At the optB86b-vdW on r2SCAN geometries level, Zr solute in hexagonal TiB2 (No. 191) (chemical-potential range limited by precipitation of the pure elements or by vacancies forming spontaneously, without other compounds as competing phases) (remark: the same calculation in r2SCAN missed its lab check; may not be converged with the cell's size; this route is in doubt) shows an equilibrium activation energy of diffusion by Ti vacancies, from its most stable site (Ti-rich) of 11.50 eV and an equilibrium activation energy of diffusion by Ti vacancies, from its most stable site (B-rich) of 8.21 eV.
At the r2SCAN level, Al at the Ru(0001)/TiN(001) coincidence interface (solute occupying the most compressed Ru site, one per 1.01 nm², surface cells matched 16:11, rotated by 4.3°, TiN strained 3.1% and -0.2%) (remark: not checked against measurements; an idealized interface, with no sites tried inside the TiN) shows a segregation energy from a substitutional site in bulk Ru (negative if bound) of -0.42 eV.
At the HSE06 level, the Sc_Zr–Vac_O pair in baddeleyite (ZrO2) (charge 0, spin 1/2, on the O site with 3 Zr at a mean 2.09 Å, about C1 symmetry, nucleus: Zr with 6 O at 2.04 to 2.26 Å, with the most spin) (remark: hardly checked against measurements for such a metal; much of the isotropic part may be the PAW potential's error; the isotropic part is numerically unsure by about 3 MHz; the orbital term is left out, and may be large; the isotropic part lacks core polarization) shows a principal ⁹¹Zr hyperfine value (smallest in size) of -64.6 MHz, a principal ⁹¹Zr hyperfine value (middle in size) of -75.2 MHz and a principal ⁹¹Zr hyperfine value (largest in size) of -115 MHz.
According to r2SCAN, W5Si3 (I4/mcm) (W5Si3-type structure, in shear on (110) along [1-11], other stresses relaxed) has a volume change (at 1.4% shear strain) of 0.0 %, a volume change (at 3.5% shear strain) of 0.1 %, a volume change (at 7% shear strain) of 0.3 %, a volume change (at 10.5% shear strain) of 0.8 %, a volume change (at 14% shear strain) of 1.4 % and a volume change (at 17.5% shear strain) of 2.1 %.
At the HISS level, Fe on Al's site in wurtzite AlN (P63mc) (net spin 5 μB at charge 0 and 4 μB at charge -1) (remark: such values missed their lab check) shows a vertical emission energy if radiative (electron capture at charge 0) of 2.35 eV, a vertical photoionization energy (electron release from charge -1) of 3.88 eV, a vertical emission energy if radiative (hole capture at charge -1) of 2.74 eV and a vertical photoionization energy (hole release from charge 0) of 4.27 eV.
At the rev-vdW-DF2 level, an ordered monolayer of the alcohol C4H10O (R-OH → RO* + H*, R = butyl, H* on a surface anion) on bare GaN(10-10) surface (3.04 molecules per square nanometre, with 1 in the computational cell) shows a number of gauche bonds in the tails of 0 per cell, a mean number of bonds to the surface of 1 per molecule and a bond length from the molecule's O to the surface's Ga of 1.84 Å.
At the PBE0-D3(BJ)/SMD//B3LYP-D4 with no outer waters level, the aqueous conversion of [Pb(C4H3O6)(H2O)]⁻ (distorted seesaw, singlet, ligand bound by 1 alcohol O, 1 alcohol OH and 1 carboxyl O, protonated at coordinated alcohol O) to [Pb(C4H4O6)(OH)]⁻ (trigonal pyramidal, singlet, ligand bound by 2 carboxyl O, protonated at alcohol O ×2) (balanced by liquid water; ligand, in any protonation state: L-tartrate) (remark: not checked against measurements) shows a standard Gibbs energy change at 25 °C of 13.6 kJ/mol.
At the r2SCAN on r2SCAN+rVV10 geometries level, a C atom (in C5H14OSbSiTe; bonded to 3 H and Si; one of 3 alike) of the adsorbed product of the step O-Sb(OEt)2* + Te(SiMe3)2 → O-Sb(OEt)(Te(SiMe3))* + SiMe3(OEt) (earlier: Sb(OEt)3 binds at O-H and loses OEt as EtOH) on SiO2(101) (α-cristobalite, single SiOH: 4.9 nm⁻²) (0.61 nm⁻² coverage) (remark: the product may have lower forms) shows a Bader charge of C (ground state) of -0.69 e and a range of the initial-state C 1s shifts over the like atoms (highest less lowest) of 0.06 eV.
At the r2SCAN+rVV10 level, an adsorbed Al monomer on compressively strained Pt(111) (3%, biaxial) (remark: not checked against measurements; probably depends on the cell's size) shows a hopping diffusion barrier in the easiest direction of 0.250 eV.
According to PBEsol, substitutional S on the Ni site at the coincidence-site interface of Si-terminated NiSi2(111) and Ta-terminated WC-structured TaN(0001) (one solute atom per 0.88 nm², with TaN strained -1% and -1% to fit a 7:12 surface-cell match at 10.9° rotation) (remark: the same calculation in r2SCAN missed its lab check; an idealized interface, with no sites tried inside the TaN; the conductor would break within itself first) has a Rice-Wang change in the work of separation per solute atom (negative if embrittling) (solute on the TaN fracture surface) of -3.14 eV.
At the transition-state theory with Eckart tunneling on PBE0-D3(BJ)//ωB97X-D3(BJ) level, gas-phase ligand exchange between CrO2Cl2 and SiH2I2 to form CrO2ClI and SiH2ClI (remark: not checked against measurements) shows a log10 of the rate constant in cm³ molecule⁻¹ s⁻¹ (100 °C, high-pressure limit) of -28.5, a log10 of the rate constant in cm³ molecule⁻¹ s⁻¹ (200 °C, high-pressure limit) of -25.7, a log10 of the rate constant in cm³ molecule⁻¹ s⁻¹ (300 °C, high-pressure limit) of -23.8 and a log10 of the rate constant in cm³ molecule⁻¹ s⁻¹ (400 °C, high-pressure limit) of -22.5.
At the harmonic transition-state theory on optB88-vdW//rev-vdW-DF2 level, the reaction Al(C2H5)(hfac)* → Al(hfac)* + C2H5* on Al/Cu-terminated η2-CuAl(001) (axes b < c < a) (hfac: hexafluoroacetylacetonate) (remark: the same calculation in rev-vdW-DF2 missed its lab check on barriers) shows a log10 of the forward rate constant in s⁻¹ (200 °C) of -4.3, a log10 of the forward rate constant in s⁻¹ (300 °C) of -1.4, a log10 of the forward rate constant in s⁻¹ (400 °C) of 0.7 and a log10 of the backward rate constant in s⁻¹ (300 °C, per site at unit coverages) of 3.1.
According to harmonic transition-state theory on r2SCAN+rVV10//rev-vdW-DF2, the dissociation of adsorbed CH3N(CH3)CHCH2 into adsorbed N(CH3)2 and CH2CH on Ni/Si-terminated NiSi(010) (lattice parameters b < a < c) (remark: the same calculation in rev-vdW-DF2 missed its lab check on barriers) has a log10 of the forward rate constant in s⁻¹ (200 °C) of 5.3, a log10 of the forward rate constant in s⁻¹ (300 °C) of 6.8, a log10 of the forward rate constant in s⁻¹ (400 °C) of 7.9, a log10 of the backward rate constant in s⁻¹ (300 °C, per site at unit coverages) of 1.1 and a log10 of the reaction probability per collision from the gas (300 °C) of 0.0.
According to transition-state theory on r2SCAN+rVV10 with PBEsol's prefactor, W/Ti(0001) (single adatom) (remark: this method missed its lab check on barriers; functionals disagree on its spin; the prefactor is assumed, and may be tenfold off) has a rate per path of exchange with a surface atom (25 °C) of 2e-07 s⁻¹, a rate per path of exchange with a surface atom (100 °C) of 0.0012 s⁻¹, a rate per path of exchange with a surface atom (250 °C) of 26 s⁻¹ and a rate per path of exchange with a surface atom (400 °C) of 6600 s⁻¹.
At the PBEsol level, Lu-substituted polar orthorhombic HfO2 with Lu on 6.25% of cation sites and 1.56% of the O sites vacant to compensate it ((111) layer biaxially strained by +2%, one Hf30Lu2O63 quasirandom cell, no configurational averaging) (remark: not checked against measurements) shows a lattice constant a of 5.278 Å, a lattice constant b of 5.070 Å and a lattice constant c of 5.101 Å.
According to LAK on r2SCAN geometries, an O atom (bonded to 2 Ga and 1 Zn; 2.98 Å from the defect) at an O vacancy holding two H (charge +2; as one H on metal and a hydroxyl; the missing O was bonded to 2 Ga and 1 Zn; nearest metals Ga at 1.9 Å, Ga at 1.9 Å, Ga at 3.5 Å, Zn at 3.8 Å and Ga at 3.8 Å) in amorphous gallium zinc oxide with an atomic Ga:Zn ratio of 1:1 (remark: such values missed their lab check; a learned potential made the glass; includes a lasting rearrangement of the glass) has a quadrupole coupling C_Q of ¹⁷O of 3.97 MHz.
According to harmonic transition-state theory on RPBE//rev-vdW-DF2, the reaction Hf(N(CH3)2)3(Cp)* → Hf(cyclo[CCHCHCHCH])(N(CH3)2)3* + H* on Hf/N-terminated HfN(100) (remark: an adsorbate's ring lies on the surface, and has nearly left its metal) has a log10 of the backward rate constant in s⁻¹ (300 °C, per site at unit coverages) of -8.7.
According to PBEsol, Sc at the Σ13 (431)[-111] symmetric tilt grain boundary in bcc Mo (solute concentration at the boundary of 1 atom/1.01 nm²) (remark: only its sign in r2SCAN was checked against measurements) has a Rice-Wang change in the work of separation per solute atom (negative if embrittling) (solute at its most stable site on either fracture surface) of -0.63 eV.
At the RPBE on r2SCAN geometries level, vacancy-mediated Sn diffusion in cubic OsAl (No. 221) (substitutional on the Os site, paired with V_Os) (remark: not checked against measurements) shows a solute-vacancy binding energy (positive if they attract) of 0.24 eV.
At the r2SCAN + T-matrix and Boltzmann transport level, a Cr_Ga center in beta-Ga2O3 (No. 12) (octahedrally coordinated Ga site, +1 charge state, spin with 2 unpaired electrons, without carrier scattering, 1e20 cm⁻³ defects) (remark: this method missed its lab check on dopants that give free carriers; the defect's scattering is probably a little low; leaves out scattering by the defect's spin or reorientation; the change in the bonds probably reaches beyond the atoms calculated) shows a mean phonon-defect scattering rate from the force-constant change alone (1.5 THz) of 2.3 ns⁻¹, a mean phonon-defect scattering rate from the force-constant change alone (2 THz) of 10 ns⁻¹, a mean phonon-defect scattering rate from the force-constant change alone (3 THz) of 49 ns⁻¹, a mean phonon-defect scattering rate from the force-constant change alone (4 THz) of 36 ns⁻¹ and a mean phonon-defect scattering rate from the force-constant change alone (6 THz) of 39 ns⁻¹.
At the DD-RSH-CAM level, a C_In center in tetragonal ordered In0.5Al0.5P (No. 115) (remark: a charge may not be stable; this method missed its lab check) shows a transition level above valence band (+1/0) of 1.45 eV, a transition level below conduction band (+1/0) of 0.92 eV, a transition level above valence band (0/-1) of 1.62 eV and a transition level below conduction band (0/-1) of 0.76 eV.
At the r2SCAN-D4/SMD//B3LYP-D4 with no outer waters level, the aqueous conversion of [Cu(C6H12NO4)(H2O)2]⁺ (distorted octahedral, doublet, ligand bound by 2 alcohol OH, 1 amine N and 1 carboxyl O, protonated at coordinated alcohol O ×2) to [Cu(C6H12NO4)(H2O)3]⁺ (octahedral, doublet, ligand bound by 1 alcohol OH, 1 amine N and 1 carboxyl O, protonated at alcohol O and coordinated alcohol O) (balanced by liquid water; ligand, in any protonation state: bicinate) (remark: not checked against measurements) shows a standard Gibbs energy change at 25 °C of 15.0 kJ/mol.
At the harmonic transition-state theory on r2SCAN+rVV10//rev-vdW-DF2 level, decomposition of Si3H8* to SiH3SiH2SiH2* + H* on Ru/Si-terminated RuSi(110) in the CsCl structure type, preloaded with 7.2 Cl/nm² (A = 0.97 nm²) (remark: the same calculation in rev-vdW-DF2 missed its lab check on clean surfaces' barriers; the barrier may be too high, as the path starts above the reactants' lowest state; the saddle has no imaginary mode on a rigid slab; the surface itself rearranges; the layer rearranges into a higher form than its reference, and a lower one may exist; any barrier to entering the layer is left out; the saddle is mainly another motion than the bond's breaking) shows a log10 of the reaction probability per collision from the gas (300 °C, if the layer doesn't block it) of 0.0.
At the PBE0-D3(BJ)//ωB97X-D3(BJ) level, the gas-phase dissociative ionization e⁻ + SeH(OSiMe3) → Se(OSiMe3) + H⁺ + 2 e⁻ (remark: not checked against measurements) shows a thermochemical threshold energy at 0 K of 16.52 eV.
At the HSE06 level, C on Si's site near the interface of SiO2 on 4H-SiC(1-100) (0.3 Å into the amorphous SiO2 from interface 1, at a site bonded to 1 C + 3 O) (remark: one site in one model; this method missed its lab check) shows an isotropic C-13 hyperfine coupling of the atom with the most spin (charge state +1) of 76.7 MHz.
At the PBEsol level, randomly placed Cu atoms on Ta sites in TaC (Fm-3m) (2.9 per 100 lattice sites, or 6% of the Ta sites) shows a density of 14.1 g/cm³ and a volume change from the perfect crystal with as many sites (uncertain by 0.5 points or more) of -0.2 %.
According to LAK on r2SCAN+rVV10 geometries, 2H-WS2 (space group P63/mmc) doped with 2.3×10²¹ cm⁻³ iodine occupying 6.25% of the sulfur sites (periodically doped bulk layered solid, neutral dopants, cell held at the pristine r2SCAN+rVV10 size and shape, no spin-orbit interaction) (remark: not checked against measurements) has an energy of the conduction valley at 0.25 of the way from K to H relative to the band edge (undoped host) of 0.162 eV and a change on doping in the energy of the conduction valley at 0.25 of the way from K to H relative to the band edge of 0.304 eV.
At the RPBE level, beryllium diffusing through bulk rhodium (remark: the same calculation in r2SCAN missed its lab check) shows a migration barrier of the pair of substitutional Be and a vacancy on Rh sites of 1.10 eV and a migration barrier of the Be interstitial or interstitialcy of 2.13 eV.
According to r2SCAN, decohesion between adjacent (010) planes in orthorhombic ZrSi2 (No. 63) (C49 structure, axes c < a < b, cut between atomic planes 1.53 Å apart, with Si outermost on both sides) has a traction (at a rigid opening of 1.4 Å) of 14.6 GPa, a traction (at a rigid opening of 1.9 Å) of 5.66 GPa, a traction (at a rigid opening of 2.6 Å) of 1.81 GPa and a traction (at a rigid opening of 3.6 Å) of 0.45 GPa.
According to HSE06 ΔSCF on r2SCAN geometries, the metal atom (of those within 4 Å) whose 1s level changes most at interstitial H (charge +1) in amorphous In-Ga oxide (In:Ga = 1:1) (remark: not checked against measurements; a learned potential made the glass; without the cell's charged background, about 0.2 eV higher per unit of positive charge; some sites include a lasting rearrangement of the glass) has a core-level Ga 2p binding-energy shift (relative to its element's mean in the defect-free film, mean over 13 sites where that is Ga) of 0.32 eV, a core-level Ga 2p binding-energy shift (relative to its element's mean in the defect-free film, lowest of 13 sites where that is Ga) of -0.19 eV, a core-level Ga 2p binding-energy shift (relative to its element's mean in the defect-free film, highest of 13 sites where that is Ga) of 0.76 eV, a core-level Ga 2p binding-energy shift (relative to its element's mean in the defect-free film, mean over the 8 sites where it's bonded to 4 O) of 0.44 eV, a core-level Ga 2p binding-energy shift (relative to its element's mean in the defect-free film, mean over the 5 sites where it's bonded to 5 O) of 0.12 eV and a core-level In 3d binding-energy shift (relative to its element's mean in the defect-free film, mean over 19 sites where that is In) of 0.32 eV.
At the LDA level, TiO2 (anatase, 16 f.u.) with Ti partially replaced by 1 Sc and 1 Sb (energetically preferred among sampled configurations, mechanically free) (remark: the same calculation in r2SCAN+rVV10 missed its lab check; these methods wrongly put other TiO2 phases below rutile) shows an energy relative to the rutile phase of -12.2 meV per formula unit.
At the HSE06 level, the N_O–Sb_Sn pair in tetragonal rutile SnO2 (most stable geometry for each charge state) (remark: not checked against measurements) shows a change in formation energy at a hydrostatic volume change of -1.5% (charge 0) of -10 meV, a change in formation energy at a hydrostatic volume change of +1.5% (charge 0) of 9 meV, a change in formation energy at -2% biaxial strain in the (001) plane (charge 0) of -10 meV, a change in formation energy at +2% biaxial strain in the (001) plane (charge 0) of 2 meV, a change in formation energy at -1% strain under uniaxial stress along [100] (charge 0) of 0 meV and a change in formation energy at +1% strain under uniaxial stress along [100] (charge 0) of 1 meV.